Compound  Space group  Functional  ΔHf [eV/atom]  experiment
SnPd5Te2  Pbam, No. 55  r²SCAN  -0.29  -
Hg3Ca  P63/mmc, No. 194  r²SCAN  -0.44  formation enthalpy -180 kJ/mol (298 K, Knudsen effusion mass spectrometry)
ErVO4  I41/a  r²SCAN  -3.30  -
W4Sr7O19  C2/m, No. 12  r2SCAN+rVV10  -3.01  -